Calculated properties

Compound & Symmetry & Case & Functional & Remark & Quadrupole coupling eQVzz/h of ⁷³Ge [MHz] & Net spin on the atom (in its Voronoi cell) [electrons] \\
\hline
rutile germanium dioxide & #136 & fluorine–vacancy defect pair ($\mathrm{F_{O}}$–$\mathrm{V_{Ge}}$), charge -2, spin 1/2, about Cs symmetry, nucleus: Ge with 6 O at 1.74 to 1.97 Å, 1.91 Å from the atom with the most spin & r2SCAN on HSE06 geometries & - & 32.1 & -0.009 \\
α-quartz SiO2 & P3221 & Ge on Si's site next to a vacancy of O, charge +1, spin 1/2, about C1 symmetry, nucleus: Ge with 3 O at 1.75 Å, part of the defect and with the most spin & PBEsol on HSE06 geometries & this charge is never the stable one & 13.2 & 0.603 \\
beta-silicon nitride & #176 & germanium–vacancy defect pair ($\mathrm{Ge_{Si}}$–$\mathrm{V_{N}}$), charge 0, spin 1/2, on the N site with 3 Si at a mean 1.73 Å, about Cs symmetry, nucleus: Ge with 3 N at 1.90 to 1.95 Å, part of the defect, 2.71 Å from the atom with the most spin & r2SCAN on HSE06 geometries & - & 30.5 & 0.083 \\